Calculated properties

With SCAN+rVV10, we obtain for tetragonal AgIn4(110) surface [I4/mmm] (4.6 Å slab) (remark: doubtful: it includes the strain energy of another functional's geometry) a surface energy σ of 0.60 J/m².
With r2SCAN+SOC, we obtain for orthorhombic TiGe(001) surface [Cmcm] (9.2 Å slab) (remark: doubtful: it includes the strain energy of another functional's geometry) a surface energy σ of 1.48 J/m².